DFT results

[r2SCAN with half a core hole] a-InGaZnO4 (low density, 5.24 g/cc), O atom (neighbours Ga at 1.79 Å (which has 4 O), Ga at 1.87 Å (5 O), Zn at 1.91 Å (4 O)), undefected host, quenched structure no. 3, broadening width 1 eV, energies corrected to reproduce the experimental peak in ZnO (remark: such values missed their lab check; a learned potential made the glass): leading-edge position of the O K-edge XAS at σ_abs = 0.25 Mb = 533.07 eV, centroid energy of the O K-edge absorption spectrum between 528 and 548 eV = 539.48 eV, O K-edge XAS peak position (1st of 2 peaks) = 535.4 eV, O K-edge photoabsorption peak location (no. 2 of 2) = 538.1 eV